Calculated properties

TaRhZn intermetallic [P6₃/mmc] / r2SCAN / average volume of tantalum atoms by Bader partitioning: 14.3 Å³ / average volume of rhodium atoms by Bader partitioning: 18.1 Å³ / average volume of zinc atoms by Bader partitioning: 12.1 Å³
Pr₃Cu₄Sn₄ intermetallic [Immm] / r2SCAN / average volume of praseodymium atoms by Bader partitioning: 21.7 Å³ / average volume of copper atoms by Bader partitioning: 16.9 Å³ / average volume of tin atoms by Bader partitioning: 27.8 Å³
BaCaHfZrO6 [F-43m] / r2SCAN / average volume of barium atoms by Bader partitioning: 21.9 Å³ / average volume of calcium atoms by Bader partitioning: 14.2 Å³ / average volume of hafnium atoms by Bader partitioning: 9.6 Å³ / average volume of zirconium atoms by Bader partitioning: 9.7 Å³ / average volume of oxygen atoms by Bader partitioning: 14.5 Å³
SrCaPt₂Ga₄ intermetallic [Amm2] / r2SCAN / average volume of strontium atoms by Bader partitioning: 18.4 Å³ / average volume of calcium atoms by Bader partitioning: 14.5 Å³ / average volume of platinum atoms by Bader partitioning: 26.2 Å³ / average volume of gallium atoms by Bader partitioning: 19.7 Å³
C [R-3m] / r2SCAN+rVV10 / average volume of carbon atoms by Bader partitioning: 9.0 Å³
titanium manganese antimonide (Ti₆MnSb₂) [P-62m] / r2SCAN / average volume of titanium atoms by Bader partitioning: 12.9 Å³ / average volume of manganese atoms by Bader partitioning: 22.9 Å³ / average volume of antimony atoms by Bader partitioning: 29.6 Å³
Cs2SnPo3 [C2/m] / r2SCAN+rVV10 / average volume of cesium atoms by Bader partitioning: 42.5 Å³ / average volume of tin atoms by Bader partitioning: 29.2 Å³ / average volume of polonium atoms by Bader partitioning: 57.9 Å³
La2Fe2Sn2C [C2/m] / r2SCAN / average volume of lanthanum atoms by Bader partitioning: 23.0 Å³ / average volume of iron atoms by Bader partitioning: 15.6 Å³ / average volume of tin atoms by Bader partitioning: 29.7 Å³ / average volume of carbon atoms by Bader partitioning: 14.9 Å³
Ca₄Ag₃ intermetallic [R-3m] / r2SCAN / average volume of calcium atoms by Bader partitioning: 17.3 Å³ / average volume of silver atoms by Bader partitioning: 43.1 Å³
NdMn₂ intermetallic [Ama2] / r2SCAN / average volume of neodymium atoms by Bader partitioning: 22.4 Å³ / average volume of manganese atoms by Bader partitioning: 20.8 Å³
Ba5Sr2Au [Cmc21] / r2SCAN / average volume of barium atoms by Bader partitioning: 57.0 Å³ / average volume of strontium atoms by Bader partitioning: 47.7 Å³ / average volume of gold atoms by Bader partitioning: 52.9 Å³
Sc8As4PS3 [R-3m] / r2SCAN / average volume of scandium atoms by Bader partitioning: 10.9 Å³ / average volume of arsenic atoms by Bader partitioning: 28.9 Å³ / average volume of phosphorus atoms by Bader partitioning: 27.8 Å³ / average volume of sulfur atoms by Bader partitioning: 25.9 Å³